Simulation summary

Task: estimate the ωB97M-V//r²SCAN+rVV10 result for the reaction [C5H9O2]* + Ru(tmm)(CO)3 → [C5H9O2]Ru(tmm)(CO)2* + CO (Ru(tmm)(CO)3 = tricarbonyl(trimethylenemethane)ruthenium) at a full inhibitor layer of pivalic acid (bound by tBuCOOH + OH* → C5H9O2* + H2O; 0.7 per nm²) on methylated amorphous SiO2 (a model of SiOCH), with 2.8 Si-CH3 and 1.4 OH per nm² (1.45 nm² cell) (remark: not checked against measurements; an unconfirmed saddle; one patch of a glass that a learned potential made; the slab may have a lower form).
Answer: ΔETS (vs. separated reactants) 1.31 eV and transition-state energy relative to the adsorbed state 1.90 eV

Task: estimate the r2SCAN result for an In atom (neighbours O at 2.10, 2.11, 2.13, 2.15, 2.26 and 2.56 Å; nearest metal In at 3.08 Å) in amorphous InGaZnO4 (cooled at 270 K/ps) (defect-free, quenched sample 1) (remark: not checked against measurements; a learned potential made the glass).
Answer: In 1s binding energy shift in the initial-state approximation, relative to the In mean in the pristine film -0.23 eV

Task: estimate the r²SCAN+rVV10 result for interstitial O at the coincidence interface of Si-terminated CoSi2(111) with two sheets of graphene (one solute atom per 1.10 nm², matched at 3:7 surface cells, rotated by 10.9°, graphene strained by 0.1% and 0.1%) (remark: the same calculation in r2SCAN missed its lab check; an idealized interface, with no sites tried inside the graphene).
Answer: ΔW_sep per solute atom (Rice-Wang), solute on the CoSi2 fracture surface, negative for embrittlement -0.08 eV and shift in the work of separation per unit interface area due to segregation, for cleavage leaving the solute on CoSi2 -0.01 J m-2

Q: What does RPBE//rev-vdW-DF2 give for CH3CH2CH2_ad → CH3CH2CH_ad + H_ad on TiSi2(021) (C49 phase, Si termination, axes b > c > a) (remark: not checked against measurements)?
A: The reaction energy with each species adsorbed separately is 0.58 eV.

Task: estimate the r²SCAN+rVV10 result for one Y atom on a perfect, vacancy-free 1T-HfSe2 ML sheet (freestanding) (remark: this method missed its lab check; may not be converged).
Answer: adsorption energy at the most stable site, relative to the isolated atom (positive = bound) 4.18 eV, saddle-point energy for permeation relative to the free atom -1.31 eV, energy relative to bulk Y at its deepest site 0.15 eV and relative energy of the pass-through transition state (zero: Y atom in its bulk) 3.02 eV

Q: What does PBEsol give for a 5-atom Mo cluster on Mo(110) (lowest form found, unreacted with the surface) (remark: the same calculation in r2SCAN+rVV10 missed its lab check)?
A: The energy released per atom when isolated adatoms aggregate into the cluster (positive if exothermic) is 0.45 eV, the detachment energy of one atom to an isolated adatom is 0.42 eV, the energy per atom above the bulk-metal reference is 0.74 eV, the mean adsorption energy per atom relative to free atoms (positive = exothermic) is 6.38 eV and the binding energy relative to separate adsorbed clusters of 3 and 2 atoms (positive if bound) is 0.85 eV.

Task: estimate the HSE06 result for the F_O–V_Ga complex in β-gallium(III) oxide (charge 0, spin 1, on the Ga site with 4 O at a mean 1.84 Å and the O site with 3 Ga at a mean 1.91 Å, about C1 symmetry, nucleus: O with 2 Ga at 1.98 Å, with the most spin).
Answer: isotropic ¹⁷O hyperfine constant A_iso -22.7 MHz, ¹⁷O dipolar hyperfine coupling T (A∥ = a_iso + 2T) -67.9 MHz, ¹⁷O CQ -14.8 MHz, EFG asymmetry (Vxx − Vyy)/Vzz 0.30, net unpaired spin inside the atomic Voronoi polyhedron 0.940 electrons and Ns↑ − Ns↓ in the atom's PAW sphere 0.013 electrons

Q: What does r²SCAN+rVV10 give for adsorbed O atom on amorphous Al2O3 (7.2 OH/nm²) (adsorbate density 0.90 nm^-2) (remark: one small patch, and a learned potential made the glass; the surface is metastable, as it has a lower form; at best metastable, as a reacted form is lower in r2SCAN+rVV10; a bond of the surface opens)?
A: The net Bader charge of the adsorbate is -0.76 e, the adsorbate-induced shift of the vacuum level is 0.06 eV and the adsorbate spin magnetic moment from Hirshfeld partitioning (absolute value) is 0.00 μB.

Q: What does HSE06 ΔSCF on r²SCAN+rVV10 geometries give for an N atom (in C2H6HfN; bonded to 2 C and Hf) of the adsorbed product of the step O-H* + (O)2Hf(NMe2)2* → (O)3Hf(NMe2)* + HNMe2 (earlier: Hf(NMe2)4 binds at O-H and loses NMe2 as HNMe2, then the grafted group loses NMe2 as HNMe2 to another O-H) on OH-terminated m-HfO2(-111) (terminal OH: 2.3 nm⁻², bridging OH: 2.3 nm⁻²) (0.76 nm⁻² coverage) (remark: its lab check passed, but had no case like this; the product may have lower forms)?
A: The binding energy Eb of the nitrogen 1s level with respect to the vacuum level of the surface without adsorbates (calibrated to one measured line) is 402.53 eV.

Task: estimate the DD-PBE0 on HSE06 geometries result for P_i in zinc-blende gallium(III) phosphide (net charge 0, electron spin 1/2, roughly Cs local symmetry).
Answer: N↑ − N↓ summed over all Ga atoms 0.14 electrons and N↑ − N↓ summed over all P atoms 0.86 electrons

Task: estimate the PBE0-D3(BJ)//ωB97X-D3(BJ) result for gaseous Sn(SiH3)4 (name: tetrakis(silyl)tin) (remark: not checked against measurements).
Answer: vertical ionisation energy (VIE) 9.06 eV, IP_ad 8.28 eV, AEA 0.63 eV and first VDE of the corresponding monoanion 1.79 eV

Task: estimate the r²SCAN+rVV10 result for an O atom (in Cl3MoO; bonded to Mo) of the adsorbed product of the step MoOCl4 → MoOCl3* + Cl* on bare Al(111) (coverage 0.91 per nm²) (remark: the product may have lower forms).
Answer: length of the O–Mo bond 1.67 Å and height h above the top non-H atom of the adsorbate-free slab 3.2 Å